AlBNP (space group P3m1), -1% biaxial strain in the (0001) plane / PBE / cell volume per atom 11.4 Å³ per atom
ZrTe (zirconium monotelluride) (space group P-6m2) / revTPSS / formation energy -1.03 eV per atom
Mo4AlS8 (space group F-43m), at 1.5 GPa / HSE06 / calculated band-gap energy 0.00 eV
Pb2ZrTiO6 (lead zirconate titanate 50/50) (space group Amm2) / PBEsol / cell volume per atom 13.5 Å³ per atom
GaAlNAs (space group P3m1), +4.5% [1-100] uniaxial strain / LDA / DOS near EF (about ±0.2 eV) 0.122 states/eV per atom
Nb4Cr4CN3 (space group Amm2), shear strain of +2.25% between the [100] and [010] directions / PBEsol / DOS near EF (about ±0.4 eV) 0.419 states/eV per atom / strain energy per atom 5.193 meV per atom / shear stress 6.665 GPa
Co4GeSi3 (space group R3) / PBE / cell volume per atom 11.3 Å³ per atom
SnO (tin(II) oxide) (space group Pmn2_1) / LDA (remark: doubtful: it includes the strain energy of another functional's geometry) / formation energy -1.39 eV per atom; vs measured: SnO (tetragonal, P4/nmm): formation enthalpy -286 kJ/mol, or -1.48 eV/atom